Simulation summary

- diamond-cubic Ge [Fd-3m], Ga on Ge's site next to N on Ge's site, at the measured lattice, charge -1, spin 1/2, about C3v symmetry, nucleus: Ge with 4 Ge at 2.45 to 2.46 Å, 8.27 Å from the atom with the most spin, mean of 6 alike: DD-PBE0 on HSE06 geometries (remark: the cell is far too small for this state; sensitive to the k-mesh; the isotropic part lacks core polarization) isotropic hyperfine coupling A$_{iso}$ of the ⁷³Ge nucleus -13.2 MHz, anisotropic ⁷³Ge hyperfine coupling constant b (A∥ = a + 2b) -0.25 MHz
- tetragonal GeO$_{2}$, As on the Ge site complexed with a H interstitial defect, charge +1, spin 1/2, about C1 symmetry, nucleus: Ge with 6 O at 1.85 to 1.91 Å, 3.41 Å from the atom with the most spin: PBEsol on HSE06 geometries (remark: this charge is never the stable one; the isotropic part lacks core polarization) isotropic hyperfine coupling A$_{iso}$ of the ⁷³Ge nucleus -23.0 MHz, anisotropic ⁷³Ge hyperfine coupling constant b (A∥ = a + 2b) -0.33 MHz
- zincblende Si$_{0.5}$Ge$_{0.5}$ [F$\bar{4}$3m], Co on the Si site, an ordered alloy, charge -1, spin 1, about Cs symmetry, nucleus: Ge with 3 Si at 2.39 to 2.41 Å and 1 Co at 2.41 Å, 2.41 Å from the atom with the most spin: PBEsol on HSE06 geometries (remark: rough, as it's sensitive to the k-mesh; the isotropic part lacks core polarization) isotropic hyperfine coupling A$_{iso}$ of the ⁷³Ge nucleus 5.22 MHz, anisotropic ⁷³Ge hyperfine coupling constant b (A∥ = a + 2b) 0.98 MHz